Calculations on the neutral P vacancy (site 4 of 4) in B3P2Sb (P3m1) (48-atom cell) with DFT (PBEsol) yield a net spin magnetization integrated over the cell of 1.023 μ_B.
With DFT (r2SCAN), we obtain for Si-site Re in SrSiO3 (Pm-3m) (1 in 8) a net spin magnetization integrated over the cell of 3 μ_B.
With DFT (PBEsol), we obtain for Si-site Bi (site 1 of 2) in y-Y2Si2O7 (1 in 8) a net spin magnetization integrated over the cell of 1 μ_B and a largest atomic spin magnetic moment of 0.222 μ_B.
Calculations on In-site Pb (site 1 of 3) in In7Te10 (R32) (1 in 14) with WC (remark: doubtful) yield a net spin magnetization integrated over the cell of 0.185 μ_B and a largest atomic spin magnetic moment of 0.023 μ_B.
Calculations on Nb-site W in Mn2NbZr (Fm-3m) (1 in 8) with DFT (PBEsol) (remark: doubtful) yield a net spin magnetization integrated over the cell of 2.382 μ_B.
With AM05, we obtain for the neutral Y self-interstitial in In2YRbCl6 (R3) (30-atom cell) a net spin magnetization integrated over the cell of 1 μ_B and a largest atomic spin magnetic moment of 0.436 μ_B.
Calculations on Ru substituting for Ti in β-Al2TiO5 (Cmcm) (16.7% Ru) with DFT-LDA yield a net spin magnetization integrated over the cell of 2 μ_B and a largest atomic spin magnetic moment of 1.323 μ_B.
With DFT (r2SCAN), we obtain for P substituting for Se (site 2 of 3) in In4S3Se3 (Cm) (1 in 9) a net spin magnetization integrated over the cell of 1 μ_B and a largest atomic spin magnetic moment of 0.543 μ_B.
With optB86b-vdW, we obtain for Al-site Sn in AlGaCu2Se4 (I-42m) (1 in 5) (remark: doubtful: the moment doesn't fit the electron count, so bands are partly filled on this k-mesh) a net spin magnetization integrated over the cell of 0.629 μ_B and a largest atomic spin magnetic moment of 0.085 μ_B.
Calculations on the neutral N self-interstitial in AlGa5N6 (C222) (24-atom cell) with DFT (PBEsol) yield a net spin magnetization integrated over the cell of 1 μ_B and a largest atomic spin magnetic moment of 0.348 μ_B.
With DFT (r2SCAN), we obtain for Ca-site Sc in WCaO4 (I4_1/a) (1 in 8) a net spin magnetization integrated over the cell of 1 μ_B and a largest atomic spin magnetic moment of 0.191 μ_B.
Calculations on the neutral Lu vacancy in TaLuO4 (P2_1/c) (48-atom cell) with DFT (r2SCAN) yield a net spin magnetization integrated over the cell of 3 μ_B and a largest atomic spin magnetic moment of 0.752 μ_B.